Calculated properties

(100) FeRuLaP2 surface (I-4m2, no. 119), d_slab = 3.9 Å
functional: DFT-HSE06
remark: doubtful: it includes the strain energy of another functional's geometry
surface energy: 1.19 J/m2

(001) CdPb2S3 surface (Cmcm, no. 63), d_slab = 11.7 Å
functional: MS1
remark: doubtful: it includes the strain energy of another functional's geometry
surface energy: 0.13 J/m2

(11-20) CuSrBaGe surface (R3m, no. 160), d_slab = 8.6 Å
functional: DFT (LDA)
remark: doubtful: it includes the strain energy of another functional's geometry
surface energy: 0.65 J/m2

(11-20) AlAgCo2 surface (P-6m2, no. 187), d_slab = 6.7 Å
functional: r2SCAN+rVV10
remark: doubtful: it includes the strain energy of another functional's geometry
surface energy: 1.72 J/m2

(11-20) Pt3Ti2ZrSi3 surface (P3m1, no. 156), d_slab = 6.3 Å
functional: TM
remark: doubtful: it includes the strain energy of another functional's geometry
surface energy: 2.35 J/m2

(0001) W3Ti2 surface (R-3m, no. 166), d_slab = 9.1 Å
functional: EAM (force field)
surface energy: 1.82 J/m2

(100) IrAsTe surface (Pmn21, no. 31), d_slab = 9.8 Å
functional: PET-OMat-S+D3(BJ) (machine-learned potential)
surface energy: 1.66 J/m2

(10-10) InAgPd2Sc4 surface (R-3m, no. 166), d_slab = 6.8 Å
functional: rev-vdW-DF2
remark: doubtful: it includes the strain energy of another functional's geometry
surface energy: 1.41 J/m2

(100) ordered In0.8Ga0.2As surface (I-4, no. 82), d_slab = 4.7 Å
functional: WC
remark: doubtful: it includes the strain energy of another functional's geometry
surface energy: 0.90 J/m2

(110) Rh3ScY2 surface (P4/mmm, no. 123), d_slab = 9.3 Å
functional: DFT-PBEsol
surface energy: 1.47 J/m2

(010) IrSi surface (P21/c, no. 14), d_slab = 11.4 Å
functional: DFT-r2SCAN
surface energy: 2.22 J/m2

(111) Al2Ti6C surface (Fm-3m, no. 225), d_slab = 14.1 Å
functional: DFT-PBEsol
surface energy: 2.06 J/m2

Bi3AsSe3 (P21/m), (010) surface, 6.3 Å film
functional: MACE-MPA-0+D3(BJ) (machine-learned potential)
surface energy: 0.66 J/m2

(11-20) IrV2C surface (R3m, no. 160), d_slab = 4.2 Å
functional: DFT-HSE06
remark: doubtful: it includes the strain energy of another functional's geometry
surface energy: 3.34 J/m2

(110) Mo2V9 surface (C2/m, no. 12), d_slab = 4.0 Å
functional: DFT-PBEsol
surface energy: 3.00 J/m2

(10-10) SnSc2MgO6 surface (P-3m1, no. 164), d_slab = 8.7 Å
functional: DFT-HSE06
surface energy: 0.79 J/m2